Compound & Symmetry & experiment & Theory & Result \\
\hline
monoclinic vanadium pentoxide & Cc, No. 9 & V2O5 (Pmmn): bulk modulus = 50 GPa & r2SCAN+U & B0 33 GPa \\
orthorhombic sodium tantalate & Pnma, No. 62 & - & Meep, on r2SCAN with the gap of HSE06 & WGP extinction ratio at 193 nm 37.3 dB; transmission of the wire grid at 193 nm 26 % \\